First-principles data

At the LAK on r2SCAN geometries level, an O atom (bonded to 1 In, 1 Ga and 2 Zn at 1.85 to 2.28 Å) in InGaZnO4 (amorphous, low density, 5.53 g/cm³) (defect-free, melt-quenched sample 2) (remark: such values missed their lab check; a learned potential made the glass) shows an oxygen-17 quadrupolar coupling C_Q of -3.73 MHz.